Computed values

rev-vdW-DF2//r²SCAN+rVV10 predicts that the reaction Hf(NEtMe)4 → Hf(NEtMe)3* + NEtMe* (Hf(NEtMe)4 = tetrakis(ethylmethylamido)hafnium) on a-HfO2 slab with 6.7 surface OH per nm² (1.19 nm² supercell) (remark: not checked against measurements; one patch of a glass that a learned potential made) has a ΔE, separated reactants → adsorbed products of -0.48 eV.